crystal & symmetry & theory & shear elastic modulus [GPa] & Young's modulus [GPa] \\
\hline
HgTaHS₂ & R3m & r²SCAN+rVV10 & 23 & 60 \\
K3In3Si20 & Pm-3n & r2SCAN & 45 & 111 \\
Bi₂Nb₃Te₅ & P1 & r²SCAN+rVV10 & 16 & 41 \\
Ti₇N₈ & Fm3̄m & r2SCAN & 201 & 482 \\
MgAg₃ & P6₃/mmc & r2SCAN & 30 & 82 \\
K2ZnTe2 & Ibam & r²SCAN+rVV10 & 9 & 24 \\
K₂AgAu₂ & Immm & PBEsol & 17 & 44 \\
Sc2ZrMo2C5 & R3m & r2SCAN & 129 & 328 \\
ZrRuRhAl & F4̄3m & r2SCAN & 106 & 272 \\
Ta₅B₁₂ & R3̄m & r2SCAN & 250 & 583 \\
Ba₄Ga₆O₁₂Te & I4̄3m & r2SCAN & 30 & 79 \\
LiLuPt3Be13 & Imm2 & r2SCAN & 133 & 307 \\